## amorphous InGaZnO4 (cooled at 270 K/ps), O atom (bonded to 2 In, 1 Ga and 1 Zn at 1.90 to 2.28 Å), defect-free, quenched sample 8
LAK on r2SCAN geometries results
remark: such values missed their lab check; a learned potential made the glass
nuclear quadrupole coupling constant C_Q of ¹⁷O: 1.23 MHz